Simulation summary

Crystal	Case	Theory	Remark	Energy barrier with respect to the adsorbed state [eV]
bare W(110) slab	reaction C6H18NSi2* + H2O → SiMe3(NHSiMe3) + OH* at a full inhibitor layer of hexamethyldisilazane (bound by SiMe3(NHSiMe3) → Si2C6H18N* + ½ H2; 2.0 per nm²), 1.48 nm² cell	rev-vdW-DF2//r2SCAN+rVV10	r2SCAN+rVV10 missed its lab check on layers' densities and losses; a higher saddle may lie on the way; includes a rearrangement of the surface; some of the layer's molecules broke further as it was packed	0.80